| crystal | symmetry | theory | remark | shortest Br-Mo distance [Å] | shortest Br-O distance [Å] | shortest Mo-O distance [Å] | shortest O-O distance [Å] |
|---|---|---|---|---|---|---|---|
| MoO2Br2 | Cc | rev-vdW-DF2 | has imaginary modes | 2.471 | 3.009 | 1.738 | 2.708 |